Computed values

At the DFT (PBE) level, a neutral magnesium-site vacancy (V_Mg) in S phase (MgCuAl2) (32-atom cell, chemical potentials of the pure elements) (remark: doubtful: it includes the strain energy of another functional's geometry) shows a formation energy of 1.43 eV.

According to DFT (r2SCAN), a neutral aluminum-site vacancy (V_Al) in MoAlB MAB phase (30-atom cell, chemical potentials of the pure elements) has a formation energy of 1.52 eV.

At the PET-MAD-S 1.6 (machine-learned potential) level, a neutral silicon-site vacancy (V_Si) (next to 4 Mo, 5 Si and 1 W) in WMo2Si6 (C222) (36-atom cell, chemical potentials of the pure elements) shows a formation energy of 0.66 eV.

According to DFT (LDA), a neutral fluorine-site vacancy (V_F) in Cd2NF (R-3m) (28-atom cell, chemical potentials of the pure elements) (remark: doubtful: it includes the strain energy of another functional's geometry) has a formation energy of 4.24 eV.

According to DFT (PBE), neutral antisite tellurium on the zinc sublattice (Te_Zn) (site 1 of 3) in ordered Hg0.25Zn0.75Te (P3m1) (32-atom cell, chemical potentials of the pure elements) has a formation energy of 2.47 eV.

At the AM05 level, a neutral bismuth-site vacancy (V_Bi) in lithium bismuthate (R-3) (40-atom cell, chemical potentials of the pure elements) (remark: doubtful: it includes the strain energy of another functional's geometry) shows a formation energy of 10.22 eV.

According to DFT (r2SCAN), a neutral silicon-site vacancy (V_Si) (4-fold site) in RuPdSi4 (R-3m) (24-atom cell, chemical potentials of the pure elements) has a formation energy of 0.88 eV.

According to MACE-MPA-0 (machine-learned potential), neutral antisite cadmium on the mercury sublattice (Cd_Hg) in Cd2HgSe3 (P3m1) (24-atom cell, chemical potentials of the pure elements) has a formation energy of -0.85 eV.

At the DFT (PBEsol) level, neutral antisite germanium on the tin sublattice (Ge_Sn) in ordered Sn0.25Ge0.125Si0.625 (Cmm2) (32-atom cell, chemical potentials of the pure elements) shows a formation energy of -0.25 eV.

According to DFT (r2SCAN), neutral antisite cobalt on the aluminum sublattice (Co_Al) in TiCo4Al (F-43m) (24-atom cell, chemical potentials of the pure elements) (remark: doubtful: the cells may be in different spin or electronic states, so their differences needn't come from the stated change) has a formation energy of -1.72 eV.

At the DFT (PBE) level, a neutral indium-site vacancy (V_In) in InAl5 (C2/m) (In-rich environment, 36 atoms per supercell) (remark: doubtful) shows a formation energy of -0.02 eV.

At the DFT (r2SCAN) level, a neutral nitrogen-site vacancy (V_N) (site 3 of 6) in Hf2TiNb3N6 (P3m1) (48-atom cell, chemical potentials of the pure elements) shows a formation energy of 3.22 eV.